When Ag3CuPt8 (P-4m2) is calculated with MACE-MPA-0 (machine-learned potential), the maximum zone-centre phonon frequency ω_max of the modelled cell is 250.3 cm^-1.

We ran r2SCAN+D3(BJ) on the (10-10) BaBi2Li4 surface (R-3m) (slab thickness = 5.6 Å) (remark: doubtful: the cells may differ in a second way, such as a distortion that only some of them made, so their differences needn't come from the stated change) and found that its electron affinity χ is 2.4 eV.

When Co3Nb5Ni3Ti (Imm2) is calculated with WC, the DOS near EF (about ±0.4 eV) is 1.032 states/eV per atom.

When Ba2CrMnO14P4 (P1) is calculated with N12, the magnetic moment is 0.4 Bohr magnetons per atom.

When the (010) ordered Mg0.4Cd0.6Se0.4Te0.6 surface (Imm2) (slab thickness = 4.5 Å) is calculated with PET-MAD-S 1.6+D3(BJ) (machine-learned potential), the surface energy per unit area is 0.4 J/m².

We ran DFT-PBEsol on a rhenium-for-molybdenum substitution in Co12Mo2TaW (P-6m2) (on 1 of 6 sublattice sites) and found that its substitutional energy is 0.1 eV.

When Co12NiPd3 (P-6m2) is calculated with DFT-r2SCAN (remark: doubtful: it includes the strain energy of another functional's geometry), the E_form is 0.0 eV atom⁻¹.

We ran GAM on the (001) surface of TaNi4P2 (P42/mnm) (5.2 Å film) and found that its theoretical energy band gap is 0.0 eV.

We ran DFT-HSE06 on a chromium-for-manganese substitution in Mn2W (Fd-3m) (on 1 of 16 sublattice sites) (remark: doubtful: the cell isn't fully relaxed) and found that its DOS near EF (about ±0.4 eV) is 0.824 states/eV per atom.

We ran HSEsol on a manganese-for-aluminum substitution in L21 AlCu2Ti (on 1 of 8 sublattice sites) and found that its DOS near EF (about ±0.4 eV) is 0.294 states/eV per atom, its spin polarisation of the electronic states near the Fermi level is -4.26 %, its net spin magnetization integrated over the cell is 4.676 μB and its maximum local spin moment is 4.293 μB.

We ran DFT-PBEsol on a (11-20) film of CsReCl6 (about 14 Å thick (on the ordered crystal's own axes), with I for the outermost Cl) and found that its maximum local spin moment is 1.284 μB.

When the (0001) surface of Pd3Ni (P63/mmc) (8.8 Å film) is calculated with EAM (force field), the surface energy per unit area is 1.5 J/m².